Calculated properties

formula; system; method; remark; result
amorphous Si₃N₄ with 4.3×10¹⁴ cm⁻² NH₂ and 4.3×10¹⁴ cm⁻² NH; "reaction [C2F3O2]* + Hf(NMe2)4 → NMe2* + [C2F3O2]Hf(NMe2)3 (Hf(NMe2)4 = tetrakis(dimethylamido)hafnium) at a full inhibitor layer of CF3COOH (bound by CF3COOH + NH2* → C2O2F3* + NH3; 3.4 per nm²), 1.16 nm² supercell"; r2SCAN+rVV10; "an unconfirmed saddle; one patch of a glass that a learned potential made; the slab has a lower form"; "qB(reacting Si, TS) from Bader charge analysis 3.05 e; qB(reacting O, TS) from Bader charge analysis -1.39 e; qB(reacting Hf, TS) from Bader charge analysis 2.39 e; qB(reacting N, TS) from Bader charge analysis -1.18 e"
Mo(110) + (2×1)-O(3-fold hollow) at θ = 1/2; reaction SiMe3(NMe2) → SiMe3* + NMe2* (SiMe3(NMe2) = (dimethylamino)trimethylsilane), 1.12 nm² supercell; r2SCAN+rVV10; -; "qB(reacting Si, TS) from Bader charge analysis 2.96 e; qB(reacting N, TS) from Bader charge analysis -1.23 e"
methylated amorphous SiO2 (a model of SiOCH), with 2.8 Si-CH3 and 1.4 OH per nm²; reaction OH* + tBuCOOH → O2CtBu* + H2O (tBuCOOH = pivalic acid), 1.45 nm² cell; r2SCAN+rVV10; "one patch of a glass that a learned potential made; the slab may have a lower form"; "qB(reacting Si, TS) from Bader charge analysis 3.35 e; qB(reacting H, TS) from Bader charge analysis 0.64 e"
bare TiN(100) surface; reaction Si(nBu)(OH)3 → Si(nBu)(OH)2* + OH* (Si(nBu)(OH)3 = butyltrihydroxysilane), 1.16 nm² supercell; r2SCAN+rVV10; -; "qB(reacting Si, TS) from Bader charge analysis 3.15 e; qB(reacting O, TS) from Bader charge analysis -1.30 e"
amorphous Al2O3 with 7.2 OH per nm²; reaction O-H* + SiH3(nBu) → O-SiH2(nBu)* + H2 (SiH3(nBu) = butylsilane), 1.11 nm² cell; r2SCAN+rVV10; "one patch of a glass that a learned potential made; the slab has a lower form"; qB(reacting Si, TS) from Bader charge analysis 2.96 e
4H-SiC(0001̄) with single-bilayer steps and hydrogen passivation everywhere but the reaction site; "reaction C2H2(g) → C2H2* (addition to dangling bonds; one C atom bonds to the bare site) at a bare Si atom at a step's edge, H bonded to a neighbouring Si, A = 2.62 nm² per cell"; r2SCAN+rVV10; -; "net charge of the reacting Si atom from Bader analysis of the transition state 2.22 e; net charge of the reacting C atom from Bader analysis of the transition state -0.19 e"